Sr$_2$PdSn$_6$ in Amm2
functional: DFT (r2SCAN)
plasma frequency: 4.56 eV
rms Fermi velocity: 7.97 ×10⁵ m/s
resistivity times mean free path: 20.1 ×10⁻¹⁶ Ω m²
lowest plasma frequency: 1.79 eV
highest plasma frequency: 5.64 eV
resistivity times mean free path along best axis: 13.7 ×10⁻¹⁶ Ω m²